PBEsol on rescaled r2SCAN geometries gives a free-standing [111] nanowire (d = 0.96 nm) of cubic Al1 Os1 [Pm3̄m] (Al₁₄Os₁₄ per period, 28 atoms in total) (remark: functionals differ widely on its moments) a N(EF) of 0.992 states/(eV atom). RPBE//rev-vdW-DF2 predicts that the reaction Hf(CH3O)(MeCp)2(CH3)(g) + SiH3N(CH3)2(g) → HfSi(s) + 2 cyclo[C(CH2)CHCHCHCH](g) + CH3NCH2(g) + HCHO(g) + 3 H2(g) + CH4(g) (remark: this method missed its lab check, putting depositions too far uphill) has an electronic energy of reaction of 5.18 eV, a ΔG at 200 °C with each gas at 1 bar of 0.64 eV, a ΔG at 300 °C with each gas at 1 bar of -0.16 eV and a ΔG at 400 °C with each gas at 1 bar of -0.96 eV. rev-vdW-DF2 gives the band of the O-H stretch of weakly hydrogen-bonded OH bonded to two Al (one mode per cell) at the reacting site before the step O-MoCl4* + H2O → O-MoCl3(OH)* + HCl (earlier: MoCl5 binds at O-H and loses Cl as HCl) on hydroxylated α-Al₂O₃(0001) surface with 15.3 bridging OH groups per nm² (supercell cross-section 1.4 nm²) (remark: such values missed their lab check in r2SCAN+rVV10) a ν̃_harm of 3586 cm⁻¹. r2SCAN+rVV10 gives Pca2₁ Hf₀.₂₅Zr₀.₇₅O₂ with 12.5% Al on cation sites, compensated by vacancies on 3.12% of O sites (σ = 0, single SQS configuration, Zr₂₁Hf₇Al₄O₆₂) (remark: not checked against measurements; a more distorted form of the stress-free polar phase is lower) an a lattice parameter of 5.234 angstrom, a cell parameter b of 5.015 angstrom and a cell parameter c of 5.063 angstrom. DD-PBE0 on HSE06 geometries predicts that an Ag dopant on a Ga site (Ag_Ga) in β-Ga₂O₃ (charge -1, spin 1/2, on the Ga site with 6 O at a mean 2.00 Å, about C1 symmetry, nucleus: Ga with 4 O at 1.81 to 1.87 Å, 3.29 Å from the atom with the most spin) (remark: the isotropic part lacks core polarization) has a gallium-69 contact hyperfine constant of -12.8 MHz and a b(⁶⁹Ga) (axial hf term, A∥ = a + 2b) of 1.09 MHz. r2SCAN predicts that an additional H atom in a-Ta₄N (single cell, lowest-energy site, Ta neighbors at 1.95, 1.98, 2.06 and 2.09 Å, no ZPE) (remark: not checked against measurements; a learned potential made the glass) has a solution energy per atom at the most stable site relative to H₂ gas of -0.48 eV. PBEsol ΔSCF on r2SCAN+rVV10 geometries predicts that a surface Ta atom (bonded to 5 N, and to C of the adsorbate; 0.6 Å below the adsorbate-free surface's top heavy atom; one of 2 alike) beside intact adsorbed benzene on bare cubic TaN(100), distorted (coverage 0.65 per nm²) (remark: its lab check passed, but had no case like this; the thin slab distorts; the surface is metastable, as it has a lower form; the slab is probably too thin, so it may be 0.4 eV off) has an EB(Ta 4f7/2) − EB(substrate Ta 4f7/2) of -0.27 eV. r2SCAN predicts that Nb hopping between interstitial positions in tetragonal C1 N1 Ti2 [I4₁/amd] (atomically ordered alloy) has a Bader atomic charge of niobium in the transition-state configuration of 1.37 e, a magnetic moment of Nb at the transition state of 0 Bohr magnetons, a saddle-point relaxation volume of 28.6 Å³, a closest Nb-N contact in the saddle-point configuration of 1.93 angstrom, a closest Nb-Ti contact in the saddle-point configuration of 2.25 angstrom and a closest Nb-C contact in the saddle-point configuration of 2.47 angstrom.